First-principles data

1. TlAsP2S6 [P21], on the lattice of TlSbP2S6: HSE06 theoretical band gap Eg 2.99 eV
2. MnAgIn2Te4 [I-42m], (001)-plane biaxial strain: -3%: HSEsol total magnetic moment per atom 0.51 μB per atom
3. Ag6Cu [R-3]: EAM (force field) bulk elastic modulus 113 GPa
4. Hf5TaSiC3 [P3m1]: PET-OMat-S (machine-learned potential) mean atomic volume 16.1 Å3/atom
5. Sr3Sc2TiO9 [P-3m1]: PBEsol E_f -2.98 eV atom⁻¹
6. NiTaF6 [C2/m]: r2SCAN+rVV10 largest on-site spin moment 1.058 μ_B
7. Cu2ZnTiS4 [I-4]: TASK CBM effective mass 0.84 m_0
8. Nb3Co [P4/mmm]: RPA@PBEsol (remark: doubtful: it includes the strain energy of another functional's geometry) E_f -0.02 eV atom⁻¹
9. InAlB2P4 [I-42m]: PBEsol isotropic aggregate VS 4.265 km s⁻¹, Debye temperature from elastic constants 553.0 K
10. YCuGa [C2/m], using the YAgGa cell parameters: r2SCAN+rVV10 mean density of states in a window of roughly ±0.2 eV centred on EF 0.467 states/eV per atom
11. ScInGaAlO6 [R3]: HSE06 (remark: doubtful: the cell isn't fully relaxed) theoretical band gap Eg 4.49 eV
12. ZrTiO4 [P2/c], -3% biaxial strain in the (010) plane, other dimensions held: PBEsol hole conductivity effective mass (directional harmonic mean) 1.515 m_0, E_strain 36.68 meV per atom, mean in-plane stress σ∥ (positive = tensile) -19.83 GPa